Computed values

crystal & case & method & remark & IAO partial charge on Hf in the ground state [e] \\
\hline
monoclinic HfO$_{2}$(001)/amorphous SiO$_{2}$ stack & Hf atom (bonded to 6 O at 2.00 to 2.18 Å; 2.5 Å from the defect's centre; 1.6 Å into the monoclinic HfO2 from the interface) at an O vacancy (charge 0; 0.2 Å into the monoclinic HfO2 from the interface) in a stack & DFT-HSE06 & one small model of the interface & 1.54 \\
a-HfO$_{2}$ on a-Al$_{2}$O$_{3}$ & Hf atom (bonded to 6 O at 2.02 to 2.54 Å; 2.1 Å from the defect's centre; 4.7 Å into the amorphous HfO2 from the interface) at an O vacancy (charge +1; spin moment 1 μB; 3.1 Å into the amorphous HfO2 from the interface) in a stack & DFT-HSE06 & one small model of the interface & 1.46 \\
amorphous Hf0.5Zr0.5O2 on amorphous SiO2 & Hf atom (bonded to 6 O at 1.95 to 2.18 Å; 0.2 Å into the amorphous Hf0.5Zr0.5O2 from the interface) in a stack & DFT-HSE06 & one small model of the interface & 1.59 \\